DFT results

Compound; Symmetry; Case; Functional; Remark; Result
CuMgS2; C2/m; (100) surface, 6.7 Å film; RPBE; -; DOS within ~0.2 eV of E_F 0.527 states/eV per atom
monoclinic NiPtGe2; P21/m; (0 1 0) surface plane, 3.6 Å film; PBEsol; -; DOS within ~0.2 eV of E_F 0.515 states/eV per atom
hexagonal ZrN; P63/mmc; (10-10) surface plane, 10.9 Å film; optB86b-vdW; -; DOS within ~0.2 eV of E_F 0.392 states/eV per atom
D023 Al3Zr; -; (1 0 0) surface plane, 4.0 Å film; PBEsol; -; DOS within ~0.2 eV of E_F 0.684 states/eV per atom
hexagonal NbTiN2; P-6m2; (11-20) surface plane, 5.8 Å film; r²SCAN; -; DOS within ~0.2 eV of E_F 0.558 states/eV per atom
orthorhombic TiZrHfN3; Imm2; (0 1 0) surface plane, 6.7 Å film; r²SCAN; -; DOS within ~0.2 eV of E_F 0.358 states/eV per atom
CoRu; P4/mmm; (110) surface, 10.8 Å film; r2SCAN+rVV10; -; "DOS within ~0.2 eV of E_F 1.164 states/eV per atom; spin polarization near the Fermi level -4.57 %; highest spin moment of any atom 1.860 μB"
orthorhombic NiCoB2; Amm2; (0 1 0) surface plane, 7.2 Å film; r²SCAN; -; DOS within ~0.2 eV of E_F 0.543 states/eV per atom
tetragonal HgMgS2; P4/mmm; (1 1 0) surface plane, 16.3 Å film; PBE; -; DOS within ~0.2 eV of E_F 0.201 states/eV per atom
rhombohedral AuPd; R-3m; (11-20) surface plane, 5.7 Å film; PBE; doubtful; DOS within ~0.2 eV of E_F 1.034 states/eV per atom
Heusler AlAu2Mn; -; (1 1 0) surface plane, 4.5 Å film; PBE; -; "DOS within ~0.2 eV of E_F 0.486 states/eV per atom; spin polarization near the Fermi level -5.33 %; highest spin moment of any atom 4.043 μB"
rhombohedral NiRu; R-3m; -; LDA; -; "DOS within ~0.2 eV of E_F 1.398 states/eV per atom; average electron speed at the Fermi level 3.546 10⁵ m/s"
trigonal SnGe4C; P3m1; (11-20) surface plane, 5.8 Å film; r²SCAN; -; DOS within ~0.2 eV of E_F 0.185 states/eV per atom
HfZr2N3; P-3m1; -; vdW-DF-C09; -; DOS within ~0.2 eV of E_F 0.293 states/eV per atom
WC-type MoC; -; (11-20) surface plane, 5.8 Å film; LDA; -; DOS within ~0.2 eV of E_F 0.568 states/eV per atom
2H-TaS2; P63/mmc; -; LDA; -; DOS within ~0.2 eV of E_F 0.754 states/eV per atom
RePtS2Te2; Imm2; (110) surface, 10.2 Å film; PBEsol; -; DOS within ~0.2 eV of E_F 0.379 states/eV per atom
TiSnSSe3; Pm; -; PBE; -; DOS within ~0.2 eV of E_F 0.264 states/eV per atom
cubic LuH2; -; (1 1 0) surface plane, 3.5 Å film; r²SCAN; -; DOS within ~0.2 eV of E_F 0.265 states/eV per atom
NiFe2; -; slab cut parallel to the (10-10) plane, about 10 Å thick ({211} on the underlying cubic axes), with Ru for the outermost Fe; RPBE; -; "DOS within ~0.2 eV of E_F 1.206 states/eV per atom; spin polarization near the Fermi level -25.74 %; highest spin moment of any atom 2.653 μB"
hexagonal AlNbTiC; P-6m2; (11-20) surface plane, 6.1 Å film; PBEsol; -; DOS within ~0.2 eV of E_F 0.662 states/eV per atom
ZrTi4N5; I4/m; (001) surface, 6.4 Å film; PW91; doubtful; DOS within ~0.2 eV of E_F 0.438 states/eV per atom
orthorhombic SbVTe4; Pmn21; (1 0 0) surface plane, 7.2 Å film; PW91; -; DOS within ~0.2 eV of E_F 0.599 states/eV per atom
Mo5Nb; -; slab cut parallel to the (100) plane, about 8 Å thick ({111} on the underlying cubic axes); LDA; -; DOS within ~0.2 eV of E_F 0.874 states/eV per atom